Computed values

Si(111):Cl with a single Cl on every topmost Si atom, surface Cl atom (bonded to C of the adsorbate; 0.8 Å above the adsorbate-free surface's top heavy atom) beside reacted CF2 (turned into CClF2 (with Cl from the slab, on Si)), coverage 0.87 per nm²
functional: r2SCAN ΔSCF on r2SCAN+rVV10 geometries
remark: other products may be lower
Cl 2p3/2 core ionization energy (relative to the vacuum level of the surface with no adsorbate, calibrated using one experimental peak): 205.06 eV

tetragonal (P42/nmc) phase of HfO2 doped with Al on 12.5% of cation sites, with 3.12% of the O sites vacant for charge compensation, clamped to the polar phase's (111) plane at -2% biaxial strain, in its own lowest orientation, one quasi-random Hf28Al4O62 cell
functional: DFT (r2SCAN)
remark: the same calculation in r2SCAN+rVV10 missed its lab check; a more distorted form of the stress-free polar phase is lower; the tetragonal cell is distorted, and is tetragonal only on average
energy referenced to the polar Pca21 film: -70.8 meV per formula unit

AlTiN2 (space group I4_1/amd), one P atom captured by the N monovacancy, P next to 3 Al and 3 Ti
functional: DFT (r2SCAN)
minimum P-Al distance: 2.19 Å
minimum P-Ti distance: 2.24 Å
distance from P to the nearest ideal N lattice site (vacant): 0.03 Å

O vacancy near the Al2O3/As-terminated In0.5Ga0.5As(001) interface, 1.3 Å into the amorphous Al2O3 from interface 2, the lower As-terminated (001) face of In0.5Ga0.5As against Al2O3, at a site bonded to 3 Al
functional: hybrid DFT (HSE06)
remark: one site in one model; one charge is only metastable; includes a wider rearrangement of the stack; not converged with the cell's size; a lower structure may be missing; this method missed its lab check
ε(+2/+1) − E_VBM, In0.5Ga0.5As: 1.14 eV
(+2/+1) charge transition level below the CBM of In0.5Ga0.5As: -0.62 eV
(+2/+1) charge transition level above the VBM of amorphous Al2O3: 4.77 eV
thermodynamic transition level (+2/+1), energy below the conduction band minimum of amorphous Al2O3: 0.67 eV

a free-standing (101) film of 6 cation layers cut from tetragonal (P42/nmc) Hf0.5Zr0.5O2, indexed on a 3.6 × 3.6 × 5.2 Å cell, Hf and Zr in alternate planes, bare, doped with 1 Zn for Hf and 1 O vacancy per 45 Å² cell, dopants in the middle layers
functional: one-shot HSE06 on r2SCAN+rVV10 orbitals and geometries
remark: not checked against measurements; the doped film is only metastable; includes a rearrangement of a face
dissolution energy of wurtzite ZnO in the host, releasing monoclinic HfO2: 1.291 eV per Zn

IrO2 (space group P4_2/mnm), Sc diffusion by exchange with a vacancy, on Ir's site, paired with a vacancy of Ir
functional: PBEsol on r2SCAN geometries
remark: not checked against measurements; activation energies built on it missed their lab check
E_m along [110]: 4.60 eV
upper bound on E_m for in-plane migration in (001): 4.72 eV
upper bound on the 3D migration barrier: 4.91 eV
E_saddle,max (solute hops) − E_min (solute–vacancy pair): 2.18 eV

SiBCN (amorphous, 8 at% H, model formula Si28B24N54C8H10), reaction B-N + CH3OH → B-OCH3 + H-N of one molecule with one B-N bond, at one 1.46 Å bond picked for a low transition state, with the attacked B bonded to 2 N and 1 C, and the leaving N to 1 B and 2 Si at angles of 109° and 114° to the bond
functional: PBE0-D3(BJ) on r2SCAN+rVV10 geometries
remark: barely checked against measurements; the glass is a bond-switching model; this glass's gap and easiest reactions may be those of defects; probably about 0.2 eV too low, to judge by coupled cluster on molecules; the attacked bond doesn't fully break
TS energy (relative to the isolated molecule and bare glass): -0.04 eV
activation energy relative to the molecule's lowest-energy state next to the bond: 0.71 eV

aqueous [VOF2(OH)2]²⁻, distorted trigonal bipyramidal, doublet
functional: B3LYP-D4/C-PCM with no outer waters
highest vibrational wavenumber in the harmonic approximation: 3788 cm⁻¹

clean GaAs(110) surface, N atom (bonded to 2 C and Zr, and to Ga of the surface) of intact adsorbed ZrCp(NMe2)3, coverage 0.74 per nm²
functional: PBEsol ΔSCF on r2SCAN+rVV10 geometries
remark: not checked against measurements
ΔE_B N 1s relative to ZrCp(NMe2)3 in the gas phase, N with 2 C and Zr neighbours, averaged over 3 atoms: 0.40 eV

a-In–Ga–Zn–O with cation ratio In:Ga:Zn = 1:3:2, O atom (bonded to 2 Ga and 1 Zn; 3.90 Å from the defect) at an O vacancy holding two H (charge 0; as two H on metals; the missing O was bonded to 2 Ga and 2 Zn; nearest metals Zn at 1.9 Å, Ga at 2.0 Å, Ga at 2.1 Å, Zn at 2.4 Å and Zn at 3.4 Å)
functional: HSE06 on r2SCAN geometries
remark: such values missed their lab check; a learned potential made the glass
oxygen-17 quadrupolar coupling C_Q: 5.58 MHz

C (space group Fd-3m), B_C–Sn_C center, in its lowest form at each charge
functional: hybrid DFT (HSE06)
minimum principal component of the elastic dipole tensor, charge state +1, Fermi level at the valence band maximum (positive for expansion): 34.1 eV
middle eigenvalue of the elastic dipole tensor, charge state +1, E_F at the valence band maximum (positive for lattice expansion): 55.4 eV
largest principal value of the elastic dipole tensor in charge state +1 with the Fermi level at the VBM (positive for lattice expansion): 55.4 eV

Pca2₁ ZrO2 with Ge on 3.12% and Ti on 3.12% of the cation sites, stress-free, one quasi-random Zr30GeTiO64 cell, uniform polarization reversal with the polar and spacer layers swapping roles
functional: r2SCAN+rVV10
remark: this method missed its lab check; real films switch at far lower fields
forward intrinsic coercive field (maximum-slope estimate from the switching path): 6.8 MV/cm
homogeneous-switching coercive field from the path's steepest slope, backward: 7.5 MV/cm

a-In–Ga–Zn–O with cation ratio In:Ga:Zn = 3:2:1, Ga atom (with a share of the trapped electrons; neighbours O at 1.86, 1.89 and 1.92 Å; nearest metal In at 2.62 Å; 2.09 Å from the defect) at an O vacancy holding one H (charge -1; as H on metal; the missing O was bonded to 2 In, 1 Ga and 1 Zn; nearest metals Ga at 2.1 Å, In at 2.1 Å, Zn at 2.5 Å, In at 2.5 Å and In at 3.6 Å)
functional: HSE06 on r2SCAN geometries
remark: such values missed their lab check; a learned potential made the glass; metals trap two of the electrons, and in HSE06 such forms are almost never as stable as charge +1; includes a lasting rearrangement of the glass
⁷¹Ga QCC (C_Q): 38.2 MHz
EFG asymmetry parameter η: 0.15

amorphous Ga-Zn-O with Ga:Zn = 2:1, Ga atom (bonded to 4 O; 2.41 Å from the defect) at interstitial H (charge +1; as a hydroxyl; nearest metals Ga at 2.2 Å, Ga at 2.4 Å, Ga at 2.6 Å, Ga at 3.1 Å and Zn at 3.3 Å)
functional: HSE06 on r2SCAN geometries
remark: such values missed their lab check; a learned potential made the glass
⁷¹Ga QCC (C_Q): -15.3 MHz

perovskite CaTiO3 with 1 Zn substituting for Ti and 1 O vacancy per 8 formula units, lowest arrangement found, stress-free, space group P1, pseudocubic axes a ≤ b ≤ c, single domain at 0 K and fixed strain
functional: DFT (LDA)
remark: the same calculation in r2SCAN+rVV10 missed its lab check; the cell is polar, so this may be a frozen ferroelectric's response; r2SCAN+rVV10 overestimates undoped CaTiO3's permittivity
mean static dielectric constant ε_0: 103
static dielectric constant along a: 76.8
static permittivity ε_b: 115
zero-frequency relative permittivity for E ∥ c: 116

monoclinic HfO2 (space group P2_1/c), Pb_Hf, charge +1, spin 1/2, about C1 symmetry, nucleus: O with 3 Hf at 2.04 to 2.16 Å, 2.72 Å from the atom with the most spin
functional: hybrid DFT (HSE06)
Fermi contact hyperfine coupling a_iso of ¹⁷O: -12.4 MHz
uniaxial hyperfine constant b of the oxygen-17 nucleus (A∥ = a + 2b): -12.6 MHz
¹⁷O NQCC: -1.52 MHz
EFG asymmetry parameter η: 0.64
net unpaired spin inside the atomic Voronoi polyhedron: 0.073 electrons
s-projected spin magnetization within the atom's PAW sphere: 0.002 electrons

O vacancy near the amorphous HfO2/amorphous SiO2 interface (model 2), 1.2 Å into the amorphous SiO2 from interface 1, total charge 0, reaction: Si-Si + HF → Si-F + H-Si
functional: hybrid DFT (HSE06)
remark: one path at one site in one model; an end point may not be fully relaxed; may include a change elsewhere in the stack; not checked against measurements
apparent reaction barrier measured from the isolated neutral site and gaseous HF: 1.50 eV

MoF5(ads) → MoF4(ads) + F(ads) on Mo(110) at a CH3 precoverage of 7.1 nm⁻², 1.12 nm² cell
functional: harmonic transition-state theory on RPBE//rev-vdW-DF2
remark: the barrier may be too high, as the path starts above the reactants' lowest state; may be too fast, as any rise to the separated fragments isn't counted
log10 of the reactive uptake coefficient at 300 °C, excluding site blocking by the layer: -8.9

pristine Si-O bond near the interface of nitrided SiO2 on the Si(001) substrate, 0.9 Å into the amorphous SiO2 from interface 1, total charge 0, reaction: among the atoms of Si-O + H2O, a step that breaks O-H and forms Si-O and O-H
functional: RPBE
remark: one path at one site in one model; a more direct path may be much lower; a higher saddle may be missing; not checked against measurements
apparent reaction barrier measured from the isolated neutral site and gaseous H2O: 2.46 eV

B–O bond cleavage in B(OH)2-OSi(OH)3 (a borosilicate glass cluster model) by HF in aqueous solution, 4 further explicit waters, etchant at 1 mol/L, associative path
functional: LC-ωPBE-D3(BJ)/SMD//B3LYP-D4
remark: this method missed its lab check
G(product complex) − G(separated reactants) at 25 °C: 24.9 kJ mol⁻¹

a-In–Ga–Zn–O with cation ratio In:Ga:Zn = 1:4:1, O atom (bonded to 3 Ga; 3.35 Å from the defect) at interstitial H (charge -1; as H on metal; nearest metals Ga at 1.6 Å, Ga at 1.8 Å, Zn at 2.8 Å, Ga at 3.1 Å and In at 3.2 Å)
functional: DFT (r2SCAN)
remark: such values missed their lab check; a learned potential made the glass; usually not the lowest form at this charge
oxygen-17 quadrupolar coupling C_Q: 4.65 MHz
EFG asymmetry parameter η: 0.30

ZnInGaO4 (space group R3m), Ce on In's site, ordered model, charge +1
functional: DFT (r2SCAN)
on-site force constant of Ce along the softest direction: 11.4 eV/Å²
Ce self-force constant in the principal direction of intermediate stiffness: 22.0 eV/Å²
on-site force constant of Ce along the stiffest direction: 22.0 eV/Å²

GaN(10-10) with 1 ML of NH2 on Ga and 1 ML of H on N (1 ML = one per top-layer atom of that element), Ga atom (in CH5GaN; bonded to N and C, and to 2 N of the surface) of the adsorbed product of the step N-GaMe2* + NH3 → N-GaMe(NH2)* + CH4 (earlier: GaMe3 binds at N-H and loses Me as CH4), coverage 1.01 per nm²
functional: HSE06 ΔSCF on r2SCAN+rVV10 geometries
remark: not checked against measurements; the product may have lower forms
Ga 2p3/2 XPS chemical shift vs. Ga bonded to 3 C in gas-phase TMGa: -2.01 eV

alpha-quartz SiO2 (space group P3221), C on Si's site next to interstitial Na, charge 0, spin 1/2, about C1 symmetry, nucleus: Si with 4 O at 1.60 to 1.65 Å, 2.65 Å from the atom with the most spin
functional: PBEsol on HSE06 geometries
remark: the isotropic part lacks core polarization
isotropic part of the ²⁹Si hyperfine tensor: -20.3 MHz
A_dip(²⁹Si) (A∥ = A_iso + 2A_dip): -2.17 MHz